Calculated properties

NbRh (Pmma), (110) surface, 7.8 Å film by r²SCAN → density of states within about 0.2 eV of the Fermi energy 0.785 states/eV per atom
FrVTe₂ (C2/c), (100) surface, 11.3 Å film by HSE06 → density of states within about 0.2 eV of the Fermi energy 0.189 states/eV per atom, spin polarisation of the electronic states near the Fermi level 99.99 %, highest spin moment of any atom 2.220 μB